According to r2SCAN with semicore states, an O atom (bonded to 1 In, 2 Ga and 1 Zn at 1.84 to 2.29 Å) in amorphous InGaZnO4 quenched at 270 K/ps (defect-free, quenched sample 1) (remark: such values missed their lab check; a learned potential made the glass) has a quadrupole coupling C_Q of ¹⁷O of -1.95 MHz.
According to PBEsol on HSE06 geometries, Si-site vanadium in quartz (silica) [P3221, trigonal] (charge -1, spin 1, about C2 symmetry, nucleus: Si with 4 O at 1.61 to 1.62 Å, 4.39 Å from the atom with the most spin, mean of 2 alike) (remark: the isotropic part lacks core polarization) has an isotropic ²⁹Si hyperfine coupling a of -0.38 MHz and an axial ²⁹Si hyperfine coupling b (A∥ = a + 2b) of -0.18 MHz.